DFT results

Zr3InN2 [P6_3/mmc], substitutional sulfur on the nitrogen site, 1 out of 12
functional: HSE
near-Fermi-level density of states (DOS, window half-width ≈ 0.4 eV): 0.346 states/eV per atom

AgP3O8 [C2/m]
functional: DFT-LDA
average electron effective mass: 0.81 m_0